First-principles data

crystal & space group & functional & remark & result \\
\hline
LiNbRhAl & F-43m & MS0 & doubtful: the gap is so narrow that the bands may be inverted & electron effective mass 0.24 electron masses \\
Fe2PtCu8 & C2/m & DFT (LDA) & - & magnetic moment 0.49 μB per atom \\